{"compound": "Re2SSeTe2", "space_group": "P3m1", "method": "HSE06+D3(BJ)", "remark": "doubtful", "magnetic moment [μB/atom]": 0.27}